Relaxed structures from a DFT study of interstitial H near the interface of SiO2 on Si(001) (model 2)

They can include metastable forms and reference structures, such as a clean host or a free molecule. Learned potentials proposed many of the starting structures, and made any amorphous part.

A periodic cell (H7O84Si167, charge +1), relaxed in r2SCAN:
258
Lattice="12.1738 0 0 0 12.1738 0 0.0833 -0.0539 29.9199" pbc="T T T"
H 12.124 8.185 0.052
Si 9.094 6.955 0.249
Si 7.043 10.751 0.542
Si 4.111 5.25 0.671
O 7.868 7.947 0.651
Si 0.949 0.41 0.808
O 8.601 5.585 0.952
O 3.878 6.803 1.049
H 3.531 1.23 1.104
Si 10.068 3.014 1.093
Si 11.188 7.761 1.109
O 2.056 11.421 1.128
Si 4.915 1.758 1.218
Si 0.032 4.095 1.221
Si 10.923 11.648 1.252
Si 7.328 8.844 1.942
O 2.995 9.101 1.873
Si 6.154 0.055 2.212
Si 8.744 4.588 2.248
Si 1.146 2.333 2.293
Si 4.748 3.758 2.367
Si 3.552 7.654 2.409
Si 2.523 10.565 2.445
Si 9.93 1.151 2.475
Si 12.073 6.064 2.469
Si 11.005 9.665 2.469
Si 6.747 4.269 3.539
Si 5.598 8.001 3.502
Si 7.939 0.661 3.632
Si 9.043 9.19 3.619
Si 4.359 11.495 3.611
Si 2.967 3.004 3.678
Si 1.813 6.676 3.703
Si 10.289 5.457 3.826
Si 0.651 10.227 3.825
Si 11.657 1.812 3.87
Si 6.139 6.127 4.894
Si 3.688 1.162 4.973
Si 7.316 2.474 4.991
Si 2.404 4.838 5.05
Si 9.649 7.35 5.043
Si 4.949 9.714 5.013
Si 8.5 10.994 5.016
Si 0.059 12.107 5.127
Si 10.984 3.652 5.158
Si 1.233 8.431 5.164
Si 5.495 1.827 6.349
Si 4.302 5.478 6.307
Si 1.904 0.563 6.415
Si 9.122 3.032 6.423
Si 7.866 6.703 6.401
Si 11.512 7.887 6.429
Si 3.113 9.093 6.4
Si 6.713 10.359 6.402
Si 10.345 11.539 6.399
Si 0.629 4.268 6.484
Si 6.104 0.009 7.738
Si 4.892 3.658 7.714
Si 3.689 7.27 7.742
Si 9.747 1.191 7.759
Si 1.261 2.397 7.769
Si 8.51 4.872 7.761
Si 12.152 6.088 7.813
Si 7.288 8.529 7.765
Si 10.946 9.727 7.777
Si 2.493 10.918 7.771
Si 7.929 0.583 9.108
Si 11.594 1.776 9.113
Si 3.078 3.036 9.113
Si 6.698 4.248 9.122
Si 10.328 5.459 9.149
Si 1.842 6.712 9.117
Si 5.474 7.915 9.129
Si 9.117 9.118 9.12
Si 0.63 10.331 9.109
Si 4.3 11.57 9.119
Si 3.676 1.202 10.49
Si 7.298 2.388 10.462
Si 10.953 3.597 10.458
Si 2.45 4.872 10.453
Si 6.108 6.097 10.472
Si 9.734 7.314 10.484
Si 1.233 8.532 10.501
Si 4.879 9.754 10.488
Si 8.535 10.944 10.486
Si 0.03 12.131 10.505
Si 9.127 2.958 11.809
Si 0.608 4.247 11.783
Si 4.282 5.48 11.812
Si 7.92 6.728 11.847
Si 11.552 7.936 11.847
Si 6.705 10.367 11.838
Si 1.866 0.564 11.87
Si 5.493 1.791 11.864
Si 3.051 9.182 11.861
Si 10.373 11.501 11.864
Si 1.254 2.439 13.135
Si 8.509 4.822 13.087
Si 12.128 6.066 13.123
Si 3.693 7.331 13.135
Si 9.722 1.133 13.204
Si 4.91 3.655 13.172
Si 7.36 8.598 13.213
Si 10.987 9.718 13.315
Si 2.436 10.941 13.341
Si 6.043 12.126 13.259
Si 11.605 1.795 14.449
Si 1.805 6.733 14.371
Si 3.087 3.034 14.494
Si 6.75 4.264 14.522
Si 10.277 5.426 14.461
Si 5.526 7.955 14.501
Si 7.883 0.515 14.591
Si 9.146 9.16 14.699
Si 4.273 11.498 14.739
Si 0.604 10.344 14.758
Si 2.54 4.975 15.685
Si 7.41 2.44 15.846
Si 10.975 3.601 15.777
Si 6.362 6.2 15.806
Si 9.407 7.109 15.868
Si 12.155 0.14 16.011
Si 3.67 1.276 15.953
Si 1.157 8.344 15.961
Si 4.861 9.566 16.101
Si 8.5 10.98 16.149
O 7.872 6.652 16.439
Si 0.61 4.485 16.953
Si 4.225 6.032 17.011
Si 11.49 7.286 17.127
Si 10.109 0.273 17.246
Si 5.572 1.977 17.178
Si 9.358 2.602 17.185
Si 1.799 0.901 17.337
Si 3.209 8.221 17.267
Si 6.75 9.956 17.526
O 12.129 5.855 17.613
O 5.324 3.327 18.058
H 2.162 11.949 18.235
O 6.031 0.852 18.255
Si 1.462 2.988 18.501
O 11.332 8.093 18.526
O 9.144 3.372 18.663
Si 4.265 4.388 18.662
O 2.998 8.528 18.878
O 2.896 3.591 19.025
Si 6.027 11.602 19.002
O 9.877 10.165 19.19
Si 7.275 8.398 19.334
O 8.823 7.835 19.416
Si 10.483 11.652 19.403
O 6.256 7.116 19.509
Si 10.228 8.642 19.542
O 4.533 11.356 19.599
O 0.501 2.914 19.813
O 12.051 11.659 19.874
O 4.887 4.905 20.075
Si 8.942 3.18 20.252
O 7.056 11.703 20.26
O 7.893 1.994 20.537
Si 2.921 8.328 20.477
Si 5.337 6.354 20.609
H 7.055 9.203 20.559
O 9.644 0.083 20.66
O 2.332 0.009 20.796
O 1.423 7.923 20.925
Si 3.661 11.254 20.947
Si 8.112 0.463 21.03
O 10.339 2.869 20.982
O 4.034 7.237 20.978
O 10.942 8.648 20.985
O 8.312 4.486 21.053
Si 11.927 2.722 21.215
O 3.255 9.719 21.208
Si 0.759 12.074 21.179
Si 12.181 7.901 21.703
O 0.185 1.281 21.795
O 11.725 6.349 21.757
O 6.251 5.947 21.929
Si 7.236 4.708 22.215
O 4.569 11.701 22.202
O 0.136 3.824 22.327
O 0.675 10.938 22.302
H 7.924 0.339 22.479
O 6.595 3.338 22.746
Si 11.984 5.276 22.915
O 0.092 8.595 23.178
Si 12.22 10.174 23.56
Si 4.577 -0.042 23.748
O 8.017 5.288 23.705
O 4.923 1.534 23.756
O 1.065 5.809 23.754
O 10.714 10.742 23.775
O 10.659 5.3 23.863
Si 6.076 2.576 24.1
H 7.286 5.747 24.227
O 3.12 11.86 24.388
O 5.695 11.358 24.608
O 9.437 3.183 24.691
Si 9.411 4.78 24.672
O 8.205 10.642 24.741
O 7.286 1.808 24.859
O 3.282 5.354 24.949
O 0.949 10.448 24.885
O 5.47 3.741 25.024
O 5.808 6.276 24.999
O 6.356 8.85 24.955
Si 9.728 11.087 25.008
O 9.657 0.538 25.208
Si 1.679 5.444 25.186
Si 6.736 10.383 25.338
Si 8.797 1.883 25.451
Si 4.755 5.092 25.492
Si 2.375 10.944 25.485
O 1.044 3.998 25.593
Si 6.086 7.61 25.93
O 3.309 9.68 25.875
O 9.175 5.503 26.075
O 1.306 6.641 26.206
O 10.296 10.174 26.21
O 2.982 2.544 26.515
O 0.508 1.569 26.792
Si 1.43 2.926 26.76
O 7.406 7.294 26.803
O 4.819 7.851 26.883
O 2.167 11.747 26.869
O 8.787 2.243 27.016
O 6.689 10.527 26.964
O 4.726 5.137 27.097
H 3.648 2.542 27.212
Si 8.279 6.044 27.342
Si 3.729 8.98 27.282
O 12.026 8.513 27.485
Si 1.095 7.44 27.605
Si 11.131 9.884 27.558
Si 0.92 0.235 27.656
O 7.294 4.819 27.738
O 12.005 11.229 27.809
O 2.432 8.299 27.953
O 5.444 2.9 28.065
O 1.162 3.699 28.134
Si 5.761 4.492 28.153
O 5.519 0.282 28.251
O 4.457 10.018 28.295
Si 5.86 10.856 28.357
O 9.294 0.157 28.482
Si 8.889 1.724 28.54
O 9.195 6.564 28.554
O 0.912 6.275 28.729
O 10.012 9.795 28.748
Si 5.87 1.659 29.044
O 1.288 0.741 29.151
O 7.464 1.823 29.284
Si 1.316 4.786 29.303
O 9.883 2.664 29.393
O 5.49 5.127 29.596
Si 9.404 11.1 29.582
O 2.89 4.729 29.742

A periodic cell (H7O84Si167, charge -1), relaxed in r2SCAN:
258
Lattice="12.1738 0 0 0 12.1738 0 0.0833 -0.0539 29.9199" pbc="T T T"
H 0.017 8.179 0.093
Si 9.093 6.969 0.177
Si 6.993 10.737 0.543
Si 4.168 5.269 0.643
O 7.879 7.942 0.671
Si 0.934 0.401 0.822
O 8.645 5.59 0.906
Si 10.049 2.997 1.049
H 3.512 1.241 1.143
Si 0.025 4.063 1.141
O 4.032 6.834 1.056
Si 11.189 7.752 1.084
O 2.043 11.411 1.144
Si 4.903 1.761 1.184
Si 10.901 11.642 1.264
Si 7.334 8.846 1.943
O 3.013 9.095 1.882
Si 6.133 0.059 2.2
Si 8.751 4.596 2.202
Si 1.134 2.335 2.284
Si 4.758 3.76 2.344
Si 12.074 6.033 2.418
Si 3.595 7.651 2.399
Si 9.92 1.158 2.475
Si 11.006 9.65 2.462
Si 2.524 10.555 2.45
Si 6.754 4.274 3.515
Si 5.614 8.01 3.526
Si 7.926 0.659 3.621
Si 9.047 9.185 3.622
Si 4.357 11.5 3.614
Si 2.97 3.011 3.656
Si 1.82 6.658 3.657
Si 10.297 5.447 3.796
Si 0.647 10.216 3.823
Si 11.65 1.818 3.865
Si 6.145 6.12 4.893
Si 3.681 1.171 4.966
Si 7.319 2.48 4.979
Si 2.407 4.838 5.035
Si 9.66 7.338 5.03
Si 4.952 9.723 5.022
Si 8.5 10.996 5.01
Si 1.242 8.41 5.141
Si 0.058 12.108 5.117
Si 10.982 3.655 5.154
Si 5.495 1.833 6.341
Si 4.302 5.478 6.303
Si 1.901 0.567 6.412
Si 9.121 3.033 6.421
Si 7.876 6.697 6.397
Si 11.521 7.88 6.419
Si 3.111 9.088 6.396
Si 6.718 10.365 6.407
Si 10.346 11.541 6.396
Si 0.631 4.273 6.476
Si 6.105 0.018 7.738
Si 4.89 3.659 7.714
Si 3.691 7.27 7.743
Si 9.749 1.193 7.76
Si 1.259 2.401 7.768
Si 8.512 4.87 7.765
Si 12.155 6.087 7.814
Si 7.294 8.527 7.762
Si 10.952 9.724 7.769
Si 2.49 10.918 7.767
Si 7.931 0.586 9.113
Si 11.593 1.781 9.119
Si 3.076 3.038 9.116
Si 6.697 4.249 9.125
Si 1.844 6.714 9.122
Si 5.477 7.916 9.13
Si 9.123 9.118 9.12
Si 0.629 10.333 9.112
Si 4.299 11.572 9.118
Si 10.331 5.46 9.155
Si 3.674 1.203 10.495
Si 7.298 2.391 10.47
Si 10.954 3.599 10.47
Si 2.45 4.873 10.461
Si 6.108 6.099 10.478
Si 9.737 7.316 10.492
Si 1.234 8.535 10.508
Si 4.881 9.757 10.49
Si 8.537 10.944 10.49
Si 0.029 12.134 10.512
Si 9.125 2.962 11.822
Si 0.61 4.25 11.797
Si 4.282 5.483 11.821
Si 6.706 10.367 11.845
Si 1.865 0.568 11.881
Si 5.493 1.791 11.87
Si 7.92 6.731 11.856
Si 11.553 7.938 11.86
Si 3.053 9.187 11.868
Si 10.37 11.505 11.876
Si 8.507 4.827 13.101
Si 12.131 6.071 13.141
Si 3.695 7.337 13.146
Si 9.717 1.136 13.22
Si 1.254 2.442 13.152
Si 4.911 3.657 13.181
Si 7.358 8.6 13.227
Si 10.985 9.722 13.33
Si 6.045 12.127 13.269
Si 2.437 10.945 13.355
Si 1.81 6.741 14.39
Si 11.6 1.797 14.466
Si 3.091 3.039 14.51
Si 6.746 4.269 14.538
Si 10.277 5.425 14.477
Si 5.523 7.96 14.519
Si 7.876 0.52 14.613
Si 9.139 9.169 14.716
Si 0.604 10.347 14.775
Si 4.277 11.5 14.754
Si 2.551 4.984 15.701
Si 10.965 3.598 15.8
Si 6.353 6.203 15.829
Si 7.404 2.449 15.867
Si 9.408 7.113 15.88
Si 12.15 0.143 16.03
Si 3.678 1.28 15.969
Si 1.168 8.351 15.987
Si 4.868 9.57 16.125
Si 8.487 10.986 16.176
O 7.872 6.652 16.44
Si 0.616 4.48 16.955
Si 4.223 6.033 17.054
Si 11.493 7.288 17.14
Si 5.571 1.988 17.216
Si 9.345 2.603 17.224
Si 10.103 0.274 17.271
Si 1.805 0.903 17.347
Si 3.22 8.235 17.315
O 12.132 5.853 17.604
Si 6.746 9.957 17.566
O 5.297 3.325 18.101
H 2.174 11.948 18.239
O 6.057 0.847 18.255
Si 1.455 2.986 18.512
O 11.341 8.086 18.538
O 9.107 3.357 18.682
Si 4.258 4.4 18.728
O 3.025 8.572 18.914
Si 6.031 11.615 19.047
O 2.873 3.608 19.054
O 9.902 10.16 19.19
O 8.842 7.838 19.426
Si 7.285 8.377 19.365
Si 10.492 11.65 19.429
O 6.253 7.112 19.489
Si 10.248 8.64 19.57
O 4.54 11.422 19.656
O 0.436 2.865 19.764
O 12.067 11.668 19.862
O 4.862 4.946 20.118
Si 8.873 3.205 20.294
O 7.095 11.676 20.265
O 7.885 1.958 20.548
Si 2.967 8.372 20.53
H 7.066 9.188 20.583
O 9.66 0.072 20.683
Si 5.39 6.37 20.675
O 2.321 0.035 20.817
O 10.303 2.901 20.986
O 8.2 4.487 21.008
O 4.087 7.291 21.001
O 1.462 7.955 20.952
O 10.983 8.655 20.995
Si 3.677 11.325 21.025
Si 8.124 0.45 21.075
Si 11.887 2.732 21.2
Si 0.749 12.089 21.192
O 3.294 9.773 21.251
Si 12.217 7.904 21.737
O 0.143 1.29 21.783
O 11.75 6.361 21.786
O 6.329 6.032 21.944
O 0.19 3.845 22.245
O 0.642 10.948 22.301
O 4.559 11.837 22.26
Si 7.323 4.796 22.371
H 7.94 0.295 22.514
O 6.565 3.475 22.875
Si 12.04 5.262 22.928
O 0.131 8.606 23.201
O 8.307 5.296 23.567
Si 12.217 10.185 23.58
O 1.183 5.778 23.699
Si 4.631 0.058 23.84
O 10.698 10.698 23.798
O 5.04 1.576 23.966
O 10.846 5.226 23.991
Si 6.103 2.82 24.345
O 3.141 11.921 24.435
Si 9.435 4.755 24.605
O 5.658 11.272 24.626
O 7.35 1.635 24.719
O 9.51 3.143 24.712
O 4.643 3.781 24.665
O 5.512 6.343 24.843
O 8.204 10.648 24.792
O 6.401 8.809 24.942
O 0.953 10.497 24.883
Si 9.727 11.092 25.038
O 9.734 0.524 25.247
Si 1.46 5.548 25.265
Si 6.728 10.338 25.348
Si 8.784 1.854 25.391
H 6.78 3.715 25.374
Si 4.557 5.167 25.441
H 3.412 2.781 25.549
O 3.031 5.665 25.492
Si 2.376 10.996 25.5
O 0.853 4.075 25.633
Si 6.035 7.52 25.824
O 3.289 9.714 25.882
O 9.276 5.43 26.079
O 0.804 6.746 26.137
O 2.819 2.353 26.197
O 10.295 10.17 26.244
Si 1.392 2.923 26.647
O 7.337 7.096 26.681
O 0.424 1.611 26.868
O 4.855 7.877 26.875
O 2.097 11.757 26.899
O 8.71 2.182 26.99
O 4.947 5.109 27.011
O 6.652 10.47 26.989
Si 3.71 8.936 27.242
Si 8.324 5.968 27.269
Si 0.975 7.449 27.579
O 11.984 8.589 27.649
Si 11.078 9.932 27.619
Si 0.868 0.268 27.684
O 2.4 8.193 27.835
O 7.452 4.745 27.885
O 11.936 11.282 27.888
O 5.543 2.855 28.012
O 1.444 3.668 28.079
Si 5.881 4.434 28.098
O 5.461 0.224 28.276
O 4.386 9.969 28.319
Si 5.793 10.799 28.346
O 9.291 0.14 28.494
Si 8.843 1.698 28.5
O 9.179 6.642 28.491
O 0.879 6.234 28.675
O 9.947 9.801 28.797
Si 5.857 1.622 28.999
O 1.27 0.753 29.186
Si 1.354 4.766 29.234
O 7.448 1.712 29.322
O 9.836 2.644 29.368
O 5.496 5.058 29.545
Si 9.35 11.111 29.607
O 2.857 4.831 29.854

A periodic cell (H7O84Si167, charge -1), relaxed in r2SCAN:
258
Lattice="12.1738 0 0 0 12.1738 0 0.0833 -0.0539 29.9199" pbc="T T T"
H 12.122 8.184 0.047
Si 9.046 6.936 0.203
Si 7.04 10.701 0.502
Si 4.135 5.245 0.669
Si 0.953 0.383 0.833
O 7.823 7.836 0.784
O 8.68 5.497 0.858
H 3.538 1.202 1.128
Si 10.061 2.97 1.1
O 4.015 6.806 1.089
Si 11.159 7.739 1.07
Si 4.929 1.72 1.187
Si 0.022 4.048 1.203
O 2.063 11.398 1.156
Si 10.927 11.611 1.259
O 3.008 9.08 1.894
Si 7.319 8.848 1.978
Si 6.164 0.013 2.189
Si 8.748 4.575 2.215
Si 1.142 2.311 2.306
Si 4.749 3.722 2.347
Si 12.065 6.043 2.428
Si 3.587 7.64 2.423
Si 9.929 1.112 2.483
Si 11.006 9.627 2.467
Si 2.533 10.542 2.463
Si 6.741 4.27 3.514
Si 5.602 8.017 3.55
Si 7.929 0.642 3.626
Si 9.046 9.186 3.636
Si 4.373 11.484 3.614
Si 2.973 2.989 3.672
Si 1.81 6.655 3.674
Si 10.284 5.456 3.801
Si 0.647 10.204 3.828
Si 11.649 1.796 3.874
Si 6.136 6.116 4.896
Si 3.687 1.151 4.971
Si 7.317 2.473 4.973
Si 2.402 4.827 5.037
Si 9.65 7.34 5.042
Si 4.941 9.72 5.043
Si 8.5 10.992 5.026
Si 10.974 3.65 5.145
Si 0.056 12.092 5.128
Si 1.236 8.406 5.156
Si 5.496 1.827 6.342
Si 4.294 5.475 6.304
Si 1.901 0.555 6.414
Si 9.115 3.031 6.417
Si 7.865 6.694 6.402
Si 11.512 7.878 6.427
Si 3.101 9.087 6.41
Si 6.714 10.361 6.417
Si 10.342 11.537 6.407
Si 0.622 4.266 6.472
Si 6.102 0.016 7.742
Si 4.884 3.655 7.711
Si 3.683 7.265 7.747
Si 9.744 1.194 7.76
Si 1.253 2.395 7.763
Si 8.504 4.867 7.764
Si 12.148 6.082 7.813
Si 7.284 8.523 7.768
Si 10.944 9.721 7.777
Si 2.482 10.915 7.777
Si 7.926 0.589 9.113
Si 11.588 1.78 9.116
Si 3.067 3.037 9.11
Si 6.688 4.249 9.123
Si 1.833 6.713 9.121
Si 5.466 7.915 9.132
Si 9.112 9.118 9.122
Si 0.62 10.333 9.116
Si 4.293 11.572 9.12
Si 10.323 5.459 9.152
Si 3.664 1.204 10.49
Si 7.289 2.393 10.467
Si 10.946 3.6 10.464
Si 2.44 4.873 10.454
Si 6.098 6.099 10.477
Si 9.729 7.318 10.487
Si 1.225 8.536 10.507
Si 4.87 9.757 10.491
Si 8.526 10.947 10.489
Si 12.193 12.136 10.51
Si 9.117 2.967 11.814
Si 0.601 4.253 11.79
Si 4.267 5.487 11.815
Si 7.912 6.737 11.848
Si 6.693 10.373 11.842
Si 1.855 0.57 11.876
Si 5.48 1.796 11.864
Si 11.543 7.944 11.854
Si 3.041 9.192 11.869
Si 10.36 11.507 11.87
Si 1.244 2.444 13.142
Si 8.502 4.836 13.089
Si 12.121 6.076 13.129
Si 3.682 7.34 13.142
Si 9.705 1.139 13.209
Si 4.895 3.662 13.172
Si 7.35 8.607 13.219
Si 10.975 9.727 13.326
Si 6.023 12.133 13.263
Si 2.424 10.952 13.355
Si 1.792 6.748 14.383
Si 11.589 1.801 14.451
Si 3.077 3.042 14.503
Si 6.733 4.284 14.513
Si 10.269 5.44 14.466
Si 5.513 7.97 14.508
Si 7.86 0.525 14.592
Si 9.129 9.177 14.71
Si 0.588 10.358 14.773
Si 4.257 11.516 14.759
Si 2.536 4.987 15.688
Si 7.386 2.461 15.827
Si 10.96 3.608 15.775
Si 6.345 6.213 15.811
Si 9.397 7.124 15.876
Si 12.13 0.157 16.026
Si 3.649 1.296 15.982
Si 1.145 8.358 15.979
Si 4.853 9.578 16.113
Si 8.471 10.998 16.161
O 7.862 6.658 16.432
Si 0.605 4.481 16.946
Si 4.215 6.042 17.023
Si 11.476 7.291 17.146
Si 10.072 0.303 17.247
Si 5.567 2.009 17.191
Si 9.324 2.626 17.174
Si 3.203 8.234 17.287
Si 1.768 0.918 17.366
Si 6.733 9.966 17.548
O 12.118 5.853 17.59
O 5.329 3.349 18.086
O 6.075 0.865 18.216
H 2.139 11.942 18.227
Si 1.442 3.019 18.534
O 9.085 3.401 18.623
O 11.325 8.053 18.563
Si 4.266 4.413 18.692
O 2.992 8.548 18.886
O 2.896 3.6 19.01
Si 6.007 11.634 19.005
O 9.939 10.186 19.122
Si 7.262 8.413 19.371
Si 10.468 11.691 19.403
O 6.244 7.136 19.498
O 8.823 7.892 19.451
Si 10.242 8.674 19.566
O 4.494 11.457 19.564
O 0.483 3.037 19.839
O 12.039 11.773 19.839
O 4.843 4.965 20.093
Si 8.863 3.219 20.227
O 7.037 11.699 20.255
O 7.869 1.975 20.473
Si 2.939 8.386 20.504
H 7.019 9.228 20.581
O 9.611 0.054 20.668
Si 5.358 6.388 20.66
O 2.306 0.086 20.772
O 10.285 2.882 20.91
Si 3.648 11.348 20.942
Si 8.084 0.473 21.038
O 8.206 4.505 20.962
O 4.057 7.306 20.99
O 1.437 8.012 20.957
O 10.965 8.736 20.996
Si 0.735 -0.007 21.167
Si 11.86 2.815 21.224
O 3.267 9.803 21.178
O 0.164 1.375 21.778
O 11.756 6.449 21.8
Si 12.198 7.999 21.753
O 6.285 6.006 21.933
O 4.555 11.812 22.166
O 12.17 3.915 22.346
Si 7.296 4.777 22.3
O 0.621 11.019 22.264
H 7.892 0.367 22.482
O 6.53 3.403 22.703
Si 11.964 5.38 22.982
O 0.098 8.717 23.21
O 8.201 5.199 23.573
Si 12.19 10.307 23.574
O 1.122 5.812 23.764
O 10.689 10.86 23.803
Si 4.805 12.029 23.755
O 5.134 1.437 23.857
O 10.742 5.525 24.006
Si 6.2 2.604 24.091
O 5.976 11.146 24.323
O 3.38 11.753 24.508
Si 9.392 4.949 24.647
O 7.546 1.972 24.729
O 0.977 10.644 24.839
O 9.677 3.384 24.907
H 7.97 9.103 24.874
O 3.179 5.054 25.019
O 5.498 6.277 25.038
O 5.516 3.676 25.074
O 8.23 11.302 25.098
Si 9.806 11.352 25.099
O 10.039 0.807 25.227
Si 1.629 5.398 25.23
O 5.761 8.914 25.157
Si 6.963 10.149 25.261
Si 8.992 2.028 25.461
Si 4.689 4.969 25.529
Si 2.419 10.96 25.52
O 0.828 4.045 25.689
O 9.096 5.716 26.037
Si 5.767 7.574 25.982
O 3.06 9.589 26.049
O 1.38 6.648 26.235
O 10.425 10.34 26.223
O 2.803 2.454 26.254
H 3.082 1.541 26.368
Si 1.315 2.884 26.719
O 7.135 7.313 26.834
O 2.204 11.907 26.835
O 0.374 1.548 26.909
O 6.725 10.416 26.959
O 8.746 2.211 27.053
O 4.657 4.98 27.143
O 4.556 7.661 27.074
Si 8.146 6.148 27.272
O 11.954 8.441 27.445
Si 3.6 8.9 27.417
Si 1.039 7.401 27.632
Si 11.162 9.868 27.555
Si 0.921 0.222 27.703
O 7.29 4.84 27.729
O 12.159 11.103 27.927
O 5.612 2.816 28.057
O 1.339 3.616 28.149
Si 5.784 4.418 28.131
O 5.507 0.191 28.249
O 2.289 8.293 28.167
O 4.427 9.97 28.327
Si 5.866 10.758 28.268
O 9.419 0.127 28.481
Si 8.904 1.663 28.54
O 9.053 6.689 28.513
O 0.784 6.182 28.698
O 10.035 9.761 28.744
Si 5.915 1.561 29.014
O 1.313 0.734 29.195
Si 1.307 4.741 29.281
O 7.507 1.612 29.35
O 9.862 2.635 29.415
O 5.488 5.029 29.597
Si 9.423 11.062 29.564
O 2.834 4.83 29.842
